## bilayer of α-In₂Se₃-type In₂S₃ (fourfold side up) on α-In₂Se₃-type In₂S₃ (fourfold side down) sliding from AbBcA BaCcB to AbBcA CbAaC stacking, ε_biaxial = +2%, registry given bottom first, anions in caps
HSE06-D3(BJ) on r2SCAN+rVV10 geometries results
remark: not checked against measurements
change in the electrostatic potential rise from the vacuum below to the vacuum above: 42.6 mV
switchable 2D polarization (half the absolute change in out-of-plane dipole moment per unit area): 0.189 pC/m

## ZrSSe/HfSe₂ van der Waals bilayer sliding from AbC AbC to AbC BcA stacking, upper ZrSSe layer with S facing HfSe₂, Se facing vacuum and Zr in between, atomic planes listed from the bottom, A/B/C for anions, layers strained to share one in-plane unit cell
DFT (LDA) results
remark: not checked against measurements; rough, as the gap is nearly or fully closed
change in the electrostatic potential rise from the vacuum below to the vacuum above: -58.2 mV
switchable 2D polarization (half the absolute change in out-of-plane dipole moment per unit area): 0.257 pC/m
interlayer sliding barrier out of the AbC AbC stacking: 43.17 meV per unit cell
energy barrier per unit area for interlayer sliding away from AbC AbC stacking: 3.710 meV/Å^2
sliding barrier out of AbC BcA stacking: 0.64 meV per unit cell
peak interlayer shear stress out of AbC AbC stacking: 603 MPa

## SnSSe/PtSe₂ van der Waals bilayer sliding from AbC AbC to AbC BcA stacking, upper SnSSe layer with S facing PtSe₂, Se facing vacuum and Sn in between, atomic planes listed from the bottom, A/B/C for anions, layers strained to share one in-plane unit cell
DFT (LDA) results
remark: not checked against measurements; rough, as the gap is nearly or fully closed
change in the electrostatic potential rise from the vacuum below to the vacuum above: -59.0 mV
switchable 2D polarization (half the absolute change in out-of-plane dipole moment per unit area): 0.261 pC/m
interlayer sliding barrier out of the AbC AbC stacking: 49.69 meV per unit cell
energy barrier per unit area for interlayer sliding away from AbC AbC stacking: 4.221 meV/Å^2
sliding barrier out of AbC BcA stacking: 24.67 meV per unit cell
peak interlayer shear stress out of AbC AbC stacking: 1032 MPa

## parallel bilayer of CdI2-type ZnCl2 on PtS2 sliding from AbC AbC to AbC BcA stacking, atomic planes listed from the bottom, A/B/C for anions, layers strained to share one in-plane unit cell
HSE06-D3(BJ) on r2SCAN+rVV10 geometries results
remark: not checked against measurements
change in the electrostatic potential rise from the vacuum below to the vacuum above: -50.7 mV
switchable 2D polarization (half the absolute change in out-of-plane dipole moment per unit area): 0.225 pC/m

## a bilayer of GaSe-type Ga2SeTe (Se-Ga-Ga-Te from the bottom) on SnSe2 sliding from AbC AbbA to AbC BccB stacking, sites lettered from the bottom, anions in capitals, strained to a common lattice
HSE06-D3(BJ) on r2SCAN+rVV10 geometries results
remark: not checked against measurements
change in the electrostatic potential rise from the vacuum below to the vacuum above: 6.8 mV
switchable 2D polarization (half the absolute change in out-of-plane dipole moment per unit area): 0.030 pC/m

## SnSSe/ZrSe₂ van der Waals bilayer sliding from AbC AcB to AbC BaC stacking, upper SnSSe layer with Se facing ZrSe₂, S facing vacuum and Sn in between, atomic planes listed from the bottom, A/B/C for anions, layers strained to share one in-plane unit cell
DFT (LDA) results
remark: not checked against measurements; rough, as the gap is nearly or fully closed
change in the electrostatic potential rise from the vacuum below to the vacuum above: -180.6 mV
switchable 2D polarization (half the absolute change in out-of-plane dipole moment per unit area): 0.800 pC/m
sliding barrier per cell (AbC AcB start): 33.76 meV per unit cell
energy barrier per unit area for interlayer sliding away from AbC AcB stacking: 2.844 meV/Å^2
sliding barrier per cell (AbC BaC start): 3.71 meV per unit cell
max. interlayer shear stress τ_max leaving AbC AcB stacking order: 545 MPa

## R-type (parallel) bilayer GaSe sliding from the AbbA BccB state to the AbbA CaaC state, ε_biaxial = +4%, registry given bottom first, anions in caps
HSE06-D3(BJ) on r2SCAN+rVV10 geometries results
remark: not checked against measurements
change in the electrostatic potential rise from the vacuum below to the vacuum above: 13.6 mV
switchable 2D polarization (half the absolute change in out-of-plane dipole moment per unit area): 0.060 pC/m

## HfSSe/SnS₂ van der Waals bilayer sliding from AbC AcB to AbC BaC stacking, upper HfSSe layer with Se facing SnS₂, S facing vacuum and Hf in between, atomic planes listed from the bottom, A/B/C for anions, layers strained to share one in-plane unit cell
HSE06-D3(BJ) on r2SCAN+rVV10 geometries results
remark: not checked against measurements
change in the electrostatic potential rise from the vacuum below to the vacuum above: -78.4 mV
switchable 2D polarization (half the absolute change in out-of-plane dipole moment per unit area): 0.347 pC/m

## bilayer of H-WSTe (S-W-Te from the bottom) sliding from AbA BaB to AbA CbC stacking, stacking order: bottom → top, anions: uppercase
HSE06-D3(BJ) on r2SCAN+rVV10 geometries results
remark: not checked against measurements
change in the electrostatic potential rise from the vacuum below to the vacuum above: -50.4 mV
switchable 2D polarization (half the absolute change in out-of-plane dipole moment per unit area): 0.223 pC/m

## bilayer of α-In2Se3-type Al2Se3 (fourfold side down) sliding from AbBcA BcCaB to AbBcA CaAbC stacking, stacking order: bottom → top, anions: uppercase
optB86b-vdW results
remark: not checked against measurements; rough, as the gap is nearly or fully closed
change in the electrostatic potential rise from the vacuum below to the vacuum above: 4.0 mV
switchable 2D polarization (half the absolute change in out-of-plane dipole moment per unit area): 0.018 pC/m

## bilayer MoSSe along the AbA BcB → AbA CaC sliding path (bottom layer Se-Mo-S, top layer S-Mo-Se, read upward), ε_biaxial = +2%, registry given bottom first, anions in caps
HSE06-D3(BJ) on r2SCAN+rVV10 geometries results
remark: not checked against measurements
change in the electrostatic potential rise from the vacuum below to the vacuum above: 128.8 mV
switchable 2D polarization (half the absolute change in out-of-plane dipole moment per unit area): 0.570 pC/m

## SnSSe/HfSe₂ van der Waals bilayer sliding from AbC AcB to AbC BaC stacking, upper SnSSe layer with S facing HfSe₂, Se facing vacuum and Sn in between, atomic planes listed from the bottom, A/B/C for anions, layers strained to share one in-plane unit cell
optB86b-vdW results
remark: not checked against measurements; rough, as the gap is nearly or fully closed
change in the electrostatic potential rise from the vacuum below to the vacuum above: -130.9 mV
switchable 2D polarization (half the absolute change in out-of-plane dipole moment per unit area): 0.580 pC/m

## bilayer of GaSe-type Ga2SSe (Se-Ga-Ga-S from the bottom) on SnS2 sliding from AbC AccA to AbC BaaB stacking, atomic planes listed from the bottom, A/B/C for anions, layers strained to share one in-plane unit cell
HSE06-D3(BJ) on r2SCAN+rVV10 geometries results
remark: not checked against measurements
change in the electrostatic potential rise from the vacuum below to the vacuum above: -43.5 mV
switchable 2D polarization (half the absolute change in out-of-plane dipole moment per unit area): 0.193 pC/m